Calculated properties

crystal & symmetry & case & theory & remark & axial hyperfine parameter b of ⁹¹Zr (defined by A∥ = a + 2b) [MHz] \\
\hline
HfZrO4 & Pc & Sc on Hf's site next to interstitial H, polar orthorhombic phase, Hf and Zr in alternate (001) planes, charge -1, spin 1/2, about C1 symmetry, nucleus: Zr with 7 O at 2.04 to 2.29 Å, 3.55 Å from the atom with the most spin & DD-PBE0 on HSE06 geometries & hardly checked against measurements for such a metal; this charge is never the stable one; the orbital term is left out, and may be large; the isotropic part lacks core polarization & -0.63 \\